Computed values

Q: What does HSE06@PBE give for the (10-10) facet of PbCdSSe (P6_3mc) (10.7 Å slab)?
A: The calculated energy gap is 2.13 eV.

Task: estimate the PBE+D3(BJ) result for ordered Hf0.5Zr0.5TaTe4 (P2/m).
Answer: electronic DOS in a window of about ±0.4 eV centered on the Fermi energy 0.478 states/eV per atom

Q: What does r²SCAN give for the (101) facet of RuNiSi4 (P4/mmm) (12.8 Å slab)?
A: The work function φ is 5.13 eV.

Task: estimate the CHGNet 0.3.0 (machine-learned potential) result for the (110) facet of titanium (Ti) (Fm-3m) (10.0 Å slab).
Answer: surface energy σ 0.99 J/m2
Experiment gives Ti (phase not stated) a mean surface energy of 1.7 J/m² (high temperature, printed temperature unit doubtful).

Q: What does PBE+D3 give for the (100) surface of In3Ga2P5 (I-4m2) (6.1 Å film)?
A: The electron affinity χ is 4.71 eV.

Task: estimate the PW91 result for the (110) facet of chalcopyrite cadmium germanium arsenide (8.4 Å slab) (remark: doubtful: it includes the strain energy of another functional's geometry).
Answer: surface energy σ 0.49 J/m2

Q: What does GGA-PBEsol give for a neutral N vacancy (site 3 of 4) in GeSi2N4 (R3m) (28 atoms per supercell, pure elements as reference)?
A: The E_f is 4.39 eV.

Task: estimate the GGA-PBE result for the (001) surface of CsI3 (Pnma) (5.0 Å film) (remark: doubtful: it includes the strain energy of another functional's geometry).
Answer: surface energy σ 0.07 J/m2